{"compound": "Fe₅Co₂Ni", "space_group": "R3m, no. 160", "method": "PBEsol", "density of states N(E) averaged over approximately EF ± 0.2 eV [states/eV per atom]": 1.064, "electron spin polarization in an energy window around EF [%]": -58.92, "Voigt–Reuss–Hill shear modulus [GPa]": 91.86, "Hill-averaged Young's modulus [GPa]": 240.9, "C11 [GPa]": 372.0, "C12 [GPa]": 155.1}
{"compound": "PtAlIn", "space_group": "P4/nmm, no. 129", "system": "under uniaxial strain of +1.5% in the [100] direction", "method": "rev-vdW-DF2", "density of states N(E) averaged over approximately EF ± 0.2 eV [states/eV per atom]": 0.395, "strain energy [meV atom⁻¹]": 1.413, "σ (uniaxial, tension positive) [GPa]": 1.405}
{"compound": "SrCu2GeSb2", "space_group": "P-3m1", "method": "r²SCAN+SOC", "density of states N(E) averaged over approximately EF ± 0.2 eV [states/eV per atom]": 0.104}
{"compound": "ZrMoSe₂Te₂", "space_group": "P2/m, no. 10", "method": "HSE06", "density of states N(E) averaged over approximately EF ± 0.2 eV [states/eV per atom]": 0.290, "electron spin polarization in an energy window around EF [%]": 34.08, "highest spin moment of any atom [Bohr magnetons]": 1.517}
{"compound": "HfMnCrO₆", "space_group": "P312, no. 149", "method": "PBEsol", "density of states N(E) averaged over approximately EF ± 0.2 eV [states/eV per atom]": 0.482, "electron spin polarization in an energy window around EF [%]": 100, "highest spin moment of any atom [Bohr magnetons]": 2.683}
{"compound": "Sc₄AsTe₄", "space_group": "I4/m, no. 87", "method": "PBEsol", "density of states N(E) averaged over approximately EF ± 0.2 eV [states/eV per atom]": 0.344}
{"compound": "SnHfSSe₃", "space_group": "Pm, no. 6", "system": "with the lattice vectors of SnTiSSe₃", "method": "r2SCAN", "density of states N(E) averaged over approximately EF ± 0.2 eV [states/eV per atom]": 0.127}
{"compound": "Mo₃Ga₄", "space_group": "Immm, no. 71", "method": "r2SCAN", "density of states N(E) averaged over approximately EF ± 0.2 eV [states/eV per atom]": 0.484}
{"compound": "Ag", "space_group": "Fm-3m", "method": "r2SCAN", "density of states N(E) averaged over approximately EF ± 0.2 eV [states/eV per atom]": 0.258, "average Fermi velocity [10⁵ m/s]": 14.71, "Voigt–Reuss–Hill shear modulus [GPa]": 29.95, "Hill-averaged Young's modulus [GPa]": 82.03, "C11 [GPa]": 126.1, "C12 [GPa]": 94.26, "measured": "shear modulus = 28 GPa (approximate), Young's modulus = 79 GPa (polycrystal, 291 K, worked, static or longitudinal vibrations), C11 = 122 GPa (fcc), C12 = 90.7 GPa (single crystal)"}
{"compound": "C₂Si₃", "space_group": "Imma, no. 74", "system": "P = 3 GPa", "method": "OFR2", "density of states N(E) averaged over approximately EF ± 0.2 eV [states/eV per atom]": 0.180}
{"compound": "BaSrPbRuO₆", "space_group": "F-43m, no. 216", "method": "LDA", "remark": "not the ground state", "density of states N(E) averaged over approximately EF ± 0.2 eV [states/eV per atom]": 0.382, "electron spin polarization in an energy window around EF [%]": -70.74, "highest spin moment of any atom [Bohr magnetons]": 1.372}
{"compound": "La₄Ag₃Au", "space_group": "P4/mmm, no. 123", "system": "P = 4 GPa", "method": "WC", "density of states N(E) averaged over approximately EF ± 0.2 eV [states/eV per atom]": 1.073}
{"compound": "Ir₃GaGe₂", "space_group": "P6/mmm, no. 191", "method": "r2SCAN", "density of states N(E) averaged over approximately EF ± 0.2 eV [states/eV per atom]": 0.438}
{"compound": "Fe₄Pt₃Mn", "space_group": "Pmmm, no. 47", "method": "PBEsol", "density of states N(E) averaged over approximately EF ± 0.2 eV [states/eV per atom]": 1.009, "electron spin polarization in an energy window around EF [%]": -24.18, "Voigt–Reuss–Hill shear modulus [GPa]": 72.94, "Hill-averaged Young's modulus [GPa]": 193.0, "highest spin moment of any atom [Bohr magnetons]": 3.112, "Poisson's ratio νH in the Hill approximation": 0.323}
{"compound": "Ca₂PdCuP₂", "space_group": "P-6m2, no. 187", "system": "ε_biax = -1% in the (0001) plane", "method": "LDA", "density of states N(E) averaged over approximately EF ± 0.2 eV [states/eV per atom]": 0.220, "strain energy [meV atom⁻¹]": 3.097, "average in-plane normal stress (+ tensile, − compressive) [GPa]": -2.834}
{"compound": "Ba₃Ga₄Ge₂", "space_group": "C2/m, no. 12", "system": "biaxially strained by +1.5% in the (001) plane, cell otherwise fixed", "method": "r2SCAN", "density of states N(E) averaged over approximately EF ± 0.2 eV [states/eV per atom]": 0.386, "strain energy [meV atom⁻¹]": 3.984, "average in-plane normal stress (+ tensile, − compressive) [GPa]": 1.578}
{"compound": "Zr₈MnNi", "space_group": "C2/m, no. 12", "system": "under uniaxial strain of +0.75% in the [010] direction", "method": "PBEsol", "density of states N(E) averaged over approximately EF ± 0.2 eV [states/eV per atom]": 1.230, "strain energy [meV atom⁻¹]": 0.453, "σ (uniaxial, tension positive) [GPa]": 0.968}
{"compound": "MnPt₂Co₃", "space_group": "C2/m, no. 12", "method": "r²SCAN+rVV10", "density of states N(E) averaged over approximately EF ± 0.2 eV [states/eV per atom]": 0.696, "electron spin polarization in an energy window around EF [%]": -54.09, "highest spin moment of any atom [Bohr magnetons]": 3.769}
{"compound": "GeSi₇C₂", "space_group": "Imm2, no. 44", "system": "applied [010]–[001] shear of +1.5%", "method": "GFN1-xTB (tight binding)", "density of states N(E) averaged over approximately EF ± 0.2 eV [states/eV per atom]": 0.064}
{"compound": "YIrInGa4", "space_group": "P4/mmm", "method": "PBEsol", "density of states N(E) averaged over approximately EF ± 0.2 eV [states/eV per atom]": 0.288}
{"compound": "NpF3", "space_group": "P63/mmc", "method": "PBEsol", "remark": "doubtful", "density of states N(E) averaged over approximately EF ± 0.2 eV [states/eV per atom]": 1.895, "electron spin polarization in an energy window around EF [%]": 100, "highest spin moment of any atom [Bohr magnetons]": 3.438}
{"compound": "Zr4PtIn3", "space_group": "P4/mmm", "method": "PBEsol", "density of states N(E) averaged over approximately EF ± 0.2 eV [states/eV per atom]": 0.701, "Voigt–Reuss–Hill shear modulus [GPa]": 52.63, "Hill-averaged Young's modulus [GPa]": 136.6, "C11 [GPa]": 163.9, "C12 [GPa]": 73.93, "C13 [GPa]": 94.81}
{"compound": "Co₃Pd₅", "space_group": "P4/mmm, no. 123", "system": "ε_biax = +3% in the (001) plane", "method": "HSE06", "density of states N(E) averaged over approximately EF ± 0.2 eV [states/eV per atom]": 0.316, "electron spin polarization in an energy window around EF [%]": -38.32, "highest spin moment of any atom [Bohr magnetons]": 2.443}
{"compound": "Pd₅GaP", "space_group": "P4/mmm, no. 123", "method": "HSE06", "density of states N(E) averaged over approximately EF ± 0.2 eV [states/eV per atom]": 0.098, "Voigt–Reuss–Hill shear modulus [GPa]": 69.86, "Hill-averaged Young's modulus [GPa]": 185.4, "C11 [GPa]": 255.0, "C12 [GPa]": 171.4, "C13 [GPa]": 120.1}
{"compound": "Ti₄C₂PSe", "space_group": "P-6m2, no. 187", "method": "PBEsol", "density of states N(E) averaged over approximately EF ± 0.2 eV [states/eV per atom]": 0.399, "Voigt–Reuss–Hill shear modulus [GPa]": 134.1, "Hill-averaged Young's modulus [GPa]": 325.5, "C11 [GPa]": 328.2, "C12 [GPa]": 100.3, "C13 [GPa]": 122.5}
{"compound": "Ti₂Ni", "space_group": "I4/mcm, no. 140", "method": "r2SCAN", "density of states N(E) averaged over approximately EF ± 0.2 eV [states/eV per atom]": 1.349, "C11 [GPa]": 170.2, "C12 [GPa]": 182.6, "C13 [GPa]": 101.2, "C33 [GPa]": 228.8, "C44 [GPa]": 7.27}
{"compound": "Ti₂TaV₃C₄", "space_group": "P-3m1, no. 164", "system": "P = 16 GPa", "method": "mBEEF", "density of states N(E) averaged over approximately EF ± 0.2 eV [states/eV per atom]": 0.429, "electron spin polarization in an energy window around EF [%]": 15.58, "highest spin moment of any atom [Bohr magnetons]": 0.996}
{"compound": "Co₃AgCu₄", "space_group": "Pmm2, no. 25", "method": "PBEsol", "density of states N(E) averaged over approximately EF ± 0.2 eV [states/eV per atom]": 0.768, "electron spin polarization in an energy window around EF [%]": -56.67, "highest spin moment of any atom [Bohr magnetons]": 1.562}
{"compound": "Y₂Ag₂Cd₃", "space_group": "C2/m, no. 12", "system": "with the lattice vectors of Y₂Ag₂Al₃", "method": "LDA", "density of states N(E) averaged over approximately EF ± 0.2 eV [states/eV per atom]": 0.707}
{"compound": "AlB₄N₂P₃", "space_group": "R3m, no. 160", "method": "vdW-DF", "density of states N(E) averaged over approximately EF ± 0.2 eV [states/eV per atom]": 0.124}
{"compound": "Ca₂N₂Br", "space_group": "C2/c, no. 15", "system": "with the lattice vectors of Ca₂N₂I", "method": "r2SCAN", "density of states N(E) averaged over approximately EF ± 0.2 eV [states/eV per atom]": 0.365}
{"compound": "Rh₃Zn₂Sb", "space_group": "P-3m1, no. 164", "system": "under uniaxial strain of -2.4% in the [11-20] direction", "method": "HSE06", "density of states N(E) averaged over approximately EF ± 0.2 eV [states/eV per atom]": 0.247}